Calculated properties

Compound	Case	Theory	Remark	Integrated IR absorption intensity per cell, polarised along the surface normal [km/mol]
α-cristobalite SiO2(101) with 4.9 single silanols per nm²	band of the bend of OH bonded to La (one mode per cell) at the reacting site before the step La-O-H* + HfCl4 → La-O-HfCl3* + HCl (earlier: LaCp3 binds at O-H and loses Cp as CpH, then H2O replaces the grafted group's Cp with OH, releasing CpH (twice)), 1.6 nm² cell	rev-vdW-DF2	not checked against measurements; other bonds also changed, which the equation doesn't show; less sure, as it couples to atoms that were held	0.0